First-principles data

The neutral tellurium self-interstitial in Hf4SSe6Te [#6] (24-atom supercell) was studied in PBE+D3(BJ), where its largest shift of a host atom equals 1.951 Å.
Within PBE, In2N5Sc2Y [#107] is found to have a hole mass (harmonic mean over directions) of 0.342 m_e, a shear modulus (Hill average) of 106.4 GPa, a Young's modulus (Hill average) of 264.0 GPa, an elastic constant C11 of 335.9 GPa and an elastic constant C12 of 64.95 GPa.
Within LDA, TaSe2 [P63/mmc] is found to have a density of states within about 0.2 eV of the Fermi level of 0.823 states/eV per atom.
Within PBE, galena (PbS) [Fm-3m] is found to have a theoretical band gap of 0.57 eV. Experimentally, it has a band gap of 0.4 eV (galena).
The (010) surface plane of ordered PbS0.5Te0.5 [#12] (t_film = 17.6 Å) was studied in PBE, where its ionization energy equals 4.61 eV.
ordered Cs0.5Na0.5F [#166] was studied in HSEsol, where its theoretical band gap equals 7.28 eV.
Within PBE+D3(BJ), indium(II) telluride [#187] is found to have a lattice constant a of 4.307 Å, a lattice constant c of 17.31 Å, a density of 5.790 g/cm³, a mean distance to the nearest neighbour of 2.814 Å and a mean spacing of the layers of 8.657 Å. Measurements on InTe (I4/mcm) find a density of 6.29 g/cm³ (298 K).
Within r2SCAN+SOC, a neutral gallium-site vacancy in A15 GaNb3 [#223] (niobium-rich, 32 atoms/cell) (remark: doubtful: it includes the strain energy of another functional's geometry) is found to have a formation energy of 3.11 eV.
The (100) surface plane of GaLiSSe [#31] (t_film = 5.8 Å) was studied in PBEsol, where its mean distance to the nearest neighbour equals 2.329 Å, its distance between the film's outermost nuclei equals 4.561 Å and its shortest distance between two atoms equals 2.247 Å.
Within PW91, pyrite-type palladium diselenide is found to have a density of states within about 0.4 eV of the Fermi level of 0.562 states/eV per atom.
Within PBE, AgAuCl3Cs2I3 [#42] is found to have a density of 4.438 g/cm³, a mean distance to the nearest neighbour of 2.803 Å, a lattice constant a of 11.23 Å, a lattice constant b of 12.55 Å and a mean distance from Ag to its 2 nearest neighbours of 2.657 Å.
The (11-20) surface plane of La2LuO6Y [#156] (t_film = 7.6 Å) was studied in PBE, where its surface energy equals 0.97 J/m2.